Simulation summary

1. Ibam Ba₂ZnBi₂(011) on Fm3̄m K₂S(110): r²SCAN+rVV10 work of separation 0.52 J/m², shortest distance across 2.36 Å, interface dipole 1.41 eV
2. F4̄3m BeS(110) on I4̄2d AgAlS₂(101): r²SCAN+rVV10 work of separation 0.40 J/m², shortest distance across 2.09 Å, interface dipole -0.03 eV
3. Aea2 Si₂CN₄(100) on R3̄m RbErO₂(101̄4): r²SCAN+rVV10 work of separation 1.34 J/m², shortest distance across 1.62 Å, interface dipole 2.48 eV
4. Fm3̄m Co(111) on R3m MoS₂(0001): r²SCAN+rVV10 (remark: this method failed a lab check: work of separation) work of separation 1.16 J/m²
5. R3̄c NdAlO₃(101̄4) on Pm3̄m KHgF₃(110): r²SCAN+rVV10 work of separation 1.88 J/m², shortest distance across 1.81 Å, interface dipole 1.30 eV
6. Fm3̄m SnTe(110) on Pm3̄m SrTiO₃(110): r²SCAN+rVV10 work of separation 0.46 J/m², shortest distance across 2.21 Å, interface dipole 0.53 eV
7. Pm-3m Cu3Au(100) on I41/a SrWO4(001): r²SCAN+rVV10 (remark: this method failed a lab check: work of separation) work of separation 0.78 J/m²
8. Fm3̄m Ag(110) on C2/c LiTa₃O₈(110): r²SCAN+rVV10 (remark: this method failed a lab check: work of separation) work of separation 0.58 J/m²
9. Tl(0001)/Na₂O(110) (antifluorite type) interface: r²SCAN+rVV10 (remark: this method failed a lab check: a work of adhesion's change between two substrates) work of separation 0.72 J/m², work of adhesion (at most twice the metal's surface energy) 0.72 J/m², contact angle 57 degrees
10. Pd(001)/Pb-terminated PbTiO₃(100) (tetragonal perovskite type) interface: r²SCAN+rVV10 (remark: this method failed a lab check: a work of adhesion's change between two substrates) work of separation 1.24 J/m², work of adhesion (at most twice the metal's surface energy) 1.24 J/m², contact angle 114 degrees
11. F4̄3m BN(110) on Immm Sr₂PdO₃(001): r²SCAN+rVV10 work of separation 1.16 J/m², shortest distance across 1.50 Å, interface dipole 4.15 eV
12. P6₃/m AcBr₃(101̄1) on R3̄m KLuS₂(101̄4): r²SCAN+rVV10 work of separation 0.44 J/m², shortest distance across 2.86 Å, interface dipole 0.72 eV
13. P3̄m1 Sb₂Te(0001) on R3̄m Bi₃Se₄(0001): r²SCAN+rVV10 work of separation 0.40 J/m², shortest distance across 3.48 Å, contact potential -0.38 eV
14. Be(0001) on YB-ended YB2(11−21) (aluminium diboride structure): r²SCAN+rVV10 work of separation 3.04 J/m², work of adhesion (at most twice the metal's surface energy) 3.04 J/m², contact angle 58 degrees, spacing 1.46 Å
15. P6₃/mmc Nb₄AlC₃(0001) on Pm3̄m VTc(111): r²SCAN+rVV10 work of separation 4.93 J/m², shortest distance across 2.42 Å, contact potential 0.04 eV
16. P6₃/mmc VP(101̄0) on Fm3̄m Li₃Sb(110): r²SCAN+rVV10 (remark: this method failed a lab check: work of separation) work of separation 1.06 J/m²
17. Fd3̄m ScNi₂(100) on I4₁/amd Mo₂N(001): r²SCAN+rVV10 work of separation 3.36 J/m², shortest distance across 2.03 Å, contact potential 0.61 eV
18. Pnnm CuSe₂(010) on P3̄m1 Nd₂O₃(0001): r²SCAN+rVV10 (remark: this method failed a lab check: work of separation) work of separation 0.38 J/m²
19. Pnma YScO3(100) on Pnnm RuSb2(110): r²SCAN+rVV10 work of separation 0.69 J/m², shortest distance across 2.07 Å, interface dipole -0.69 eV
20. Fm3̄m Co(110) on Immm Sr₂PdO₃(001): r²SCAN+rVV10 (remark: this method failed a lab check: work of separation) work of separation 1.76 J/m²
21. CuZn(110)/PdSi(011) (MnP type) interface: r²SCAN+rVV10 work of separation 2.31 J/m², work of adhesion (at most twice the metal's surface energy) 2.31 J/m², contact angle 65 degrees, spacing 1.81 Å
22. Fm3̄m Ar(100) on I4/mmm Sr₃Ti₂O₇(001): r²SCAN+rVV10 work of separation 0.19 J/m², shortest distance across 3.36 Å, interface dipole -0.19 eV
23. Cmcm CaTi₂O₄(001) on Fm3̄m PbSe(100): r²SCAN+rVV10 (remark: this method failed a lab check: work of separation) work of separation 1.16 J/m²
24. Pd(111) on Hf-ended HfB2(0001) (aluminium diboride structure): r²SCAN+rVV10 (remark: this method failed its lab check) work of separation 5.79 J/m², work of adhesion (at most twice the metal's surface energy) 3.78 J/m², contact angle 0 degrees